First-principles data

Compound & Symmetry & Case & Functional & Average volume per atom [Å3/atom] \\
\hline
ordered Ta$_{1.5}$Nb$_{0.5}$VC$_3$ & P4mm & - & DFT (r2SCAN) & 10.5 \\
Mg$_2$Sc$_2$Ni & Fmmm & - & DFT (r2SCAN) & 20.2 \\
FeTaO$_4$ & I$\bar{4}$m2 & -3.6% biaxial strain in the (001) plane & hybrid DFT (HSE06) & 12.1 \\
Co$_2$NiSi$_3$P$_6$ & C2 & - & hybrid DFT (HSE06) & 16.3 \\
TeAsI & P3m1 & - & r2SCAN+D3(BJ) & 31.9 \\
NaK$_2$Cl$_3$ & I4/mmm & - & hybrid DFT (HSE06) & 29.1 \\
SrTl$_2$Sb$_2$ & R$\bar{3}$m & - & PET-OMat-S (machine-learned potential) & 37.0 \\
L12 PtPd$_3$ & Pm$\bar{3}$m & - & DFT-PBEsol & 14.6 \\
PdAl4Si & P4/mmm & - & PET-OMat-S (machine-learned potential) & 17.7 \\
PtRh$_2$Ga & Cmmm & - & r2SCAN+SOC & 14.2 \\
ordered Mg$_{0.75}$Cd$_{0.25}$Te & P$\bar{4}$3m & - & hybrid DFT (HSE06) & 34.1 \\
W6GeSi2 & P-62m & - & DFT-PBEsol & 14.7 \\